Task: estimate the r2SCAN result for the 121Sb Mössbauer spectrum of Pt9Al2Sb (P4/mmm, #123).
Answer: isomer shift against InSb (Sb) 0.30 mm/s, quadrupole coupling (Sb) -2.44 mm/s, field gradient Vzz (Sb) 5.57 ×10²¹ V/m² and field gradient's asymmetry (Sb) 0.00

Q: What does r2SCAN give for KTh2(PO4)3 (C2/c, #15)?
A: The calculated band gap is 5.34 eV.